Simulation summary

formula, case, method, remark, O 1s XPS binding energy referred to the vacuum level of the surface before adsorption and calibrated to a single measured peak [eV], O 1s relative binding energy (substrate line set to zero) [eV]
a-SiO₂ (4.1 OH/nm²), "surface O atom (bonded to Si, and to Ta of the adsorbate; 0.4 Å below the adsorbate-free surface's top heavy atom) beside reacted Ta(NMe2)5 (turned into C10H31N5Ta (with H from the slab, on O)), adsorption density 0.69 nm⁻²", PBEsol ΔSCF on r²SCAN+rVV10 geometries, "its lab check passed, but had no case like this; one small patch, and a learned potential made the glass; the surface is metastable, as it has a lower form; other products may be lower", 536.15, -2.01